A neutral O vacancy (site 2 of 3) in Cr$_{3}$Mn$_{3}$O$_{8}$ in C2/m (28-atom cell) was studied in GGA-PBEsol (remark: not the ground state; doubtful: the moment doesn't fit the electron count, so bands are partly filled on this k-mesh), where its total spin magnetic moment of the cell equals 45.78 μB and its maximum local spin moment equals 4.060 μB.

Within r2SCAN+SOC, BeTl$_{2}$GeTe$_{4}$ in I$\bar{4}$2m (remark: doubtful: it includes the strain energy of another functional's geometry) is found to have a formation energy per atom of -0.25 eV/atom.

Sc2Pt5Ge in Pbam was studied in PET-MAD-S 1.6 (machine-learned potential), where its formation energy per atom equals -1.06 eV/atom.

the (100) TiV$_{2}$WN$_{2}$ surface in Imm2 (3.9 Å film) was studied in r2SCAN+SOC, where its surface energy σ equals 1.91 J m⁻².

Within HSE, Rh3Co4 in Imm2 is found to have a magnetic moment of 1.62 μB per atom.

Within PET-MAD-S 1.6 (machine-learned potential), Pd$_{6}$CuAs in I4/mmm is found to have an elastic constant C$_{44}$ of 71.86 GPa, a Poisson's ratio (Hill) of 0.373, a polycrystalline P-wave velocity of 4.431 km/s, a S-wave velocity of the polycrystalline material of 1.992 km/s and a Debye temperature derived from elastic moduli of 274.9 K.

The (10-10) surface of VSn in P6/mmm (12.5 Å film) was studied in LDA, where its surface energy σ equals 1.71 J m⁻².

Within rVV10, Cr$_{3}$CoTe$_{8}$ in C2/m is found to have a N(E) within ~0.4 eV of E$_{F}$ of 0.649 states/eV per atom, a spin polarization near the Fermi level of 20.62 %, a polycrystalline shear modulus in the Voigt-Reuss-Hill approximation of 16.24 GPa, a Young's modulus E in the Hill approximation of 43.05 GPa, a maximum local spin moment of 2.766 μB and a Poisson's ratio (Hill) of 0.325.

Within SevenNet-l3i5 (machine-learned potential), a neutral Nb vacancy (site 2 of 2) in TaNb$_{2}$VN$_{4}$ in P3m1 (32-atom cell, from the pure elements) is found to have a defect formation energy of 2.45 eV.

Within BEEF-vdW, CaNi$_{3}$CuAg in Amm2 is found to have a N(E) within ~0.4 eV of E$_{F}$ of 1.007 states/eV per atom.

Within r²SCAN, Mo substituting for Ga in zinc-blende GaAs in F-43m (1 in 16) is found to have a total spin magnetic moment of the cell of 1 μB and a maximum local spin moment of 0.828 μB.

Cd on the Ir site in Ca$_{4}$IrO$_{6}$ in R$\bar{3}$c (1 in 4) was studied in LDA (remark: doubtful: it includes the strain energy of another functional's geometry), where its substitution energy E$_{sub}$ equals 1.34 eV.

Within evGW@r2SCAN, a neutral Se vacancy (site 1 of 4) in Sb6S2Se4Te3 in P1 (30-atom cell) is found to have a theoretical largest energy gap near the Fermi level of 0.570 eV and a theoretical energy gap between occupied and unoccupied states of 0.570 eV.

The (0001) surface of Y2Pd6B in R-3m (9.3 Å film) was studied in HSE, where its N(E) within ~0.2 eV of E$_{F}$ equals 0.350 states/eV per atom.

Ti4RhPd in P4/mmm was studied in HSE12s, where its theoretical E$_{g}$ equals 0.00 eV.

Within LAK, the (010) InAl$_{2}$P$_{2}$As surface in Cm (10.0 Å film) is found to have an ionization potential of 5.83 eV.

Within r²SCAN, the (100) AlBN$_{2}$ surface in P$\bar{4}$m2 (12.6 Å film) is found to have an ionization potential of 5.76 eV.

BiRhBr$_{6}$ in C2 was studied in r2SCAN+rVV10, where its hole effective mass (harmonic mean over directions) equals 2.283 m₀.

A neutral Al antisite on the Ga site in RuGa$_{2}$Al$_{6}$ in P31m (27-atom cell, from the pure elements) was studied in r2SCAN-L (remark: doubtful: it includes the strain energy of another functional's geometry), where its defect formation energy equals 0.08 eV.

The (100) face of SrHfIr2Al in I-4m2 (4.2-Å-thick slab) was studied in r²SCAN, where its mean nearest-neighbour distance equals 2.571 Å, its distance between the top and bottom atomic planes of the slab equals 2.723 Å and its minimum interatomic distance equals 2.426 Å.

Within r²SCAN, the (11$\bar{2}$0) NiAs-type ScTe surface in P6$_{3}$/mmc (14.1 Å film) is found to have a N(E) within ~0.2 eV of E$_{F}$ of 0.740 states/eV per atom.

Within SevenNet-0+D3(BJ) (machine-learned potential), Ti$_{3}$Pt$_{4}$Bi$_{4}$ in I$\bar{4}$2m is found to have an atomic volume of 22.5 Å³ per atom.

Within r²SCAN, Fe substituting for Se (site 1 of 2) in β-SeO2 in Pmc21 (12.5% Fe) is found to have a total spin magnetic moment of the cell of 4 μB and a maximum local spin moment of 3.402 μB.

A (11-20) film of YScAu2Ga2 (about 9 Å thick, with Ag for the outermost Au) was studied in HISS+SOC, where its work function equals 4.18 eV.